DFT results

Compound	System	Theory	Remark	Strain energy relative to the stress-free cell [meV per formula unit]	Mean in-plane stress (positive if tensile) [GPa]	Imposed biaxial strain (positive if tensile) [%]
RP-phase Sr₅Ti₄O₁₃	(001) film clamped to the lattice of LaNiO3, space group Ccce	GGA-PBEsol	not checked against measurements	283.0	-7.2	-2.32